First-principles data

With r²SCAN, we obtain for Sc₂UO₆ (P4₂/mnm) an average volume per atom of 12.9 Å³/atom.
With r²SCAN, we obtain for the (010) surface of Hf3AlO (Cmcm) a vacuum work function of 3.55 eV.
With Boltzmann equation in r²SCAN, we obtain for Cu2Al2Se3S (C2) an off-diagonal fraction κOD/κL at 300 K (BTE, r2SCAN) of 1.72 %, a ratio of largest to smallest principal lattice thermal conductivity at 300 K from the phonon Boltzmann equation at the r²SCAN level of 1.18, a lattice thermal conductivity along the least conductive direction at 300 K (BTE, r2SCAN) of 5.08 W m-1 K-1, an average relative linewidth ⟨Γ/ω⟩ at 300 K from the r2SCAN phonon Boltzmann equation of 2.35 % and an isotropic average of the lattice thermal conductivity tensor at 300 K (Boltzmann transport, r2SCAN meta-GGA) of 5.54 W m-1 K-1.
Calculations on Li₂AuSn (F4̄3m) with r²SCAN yield an optical transmission window width above the lowest-energy plasmon of 0.18 eV, a width of the energy window where the principal components of Re ε differ in sign of 0.00 eV, a C* of 51.1, a CIELAB lightness of 67, an a* (+ red, − green) of 49 and a b* of 14.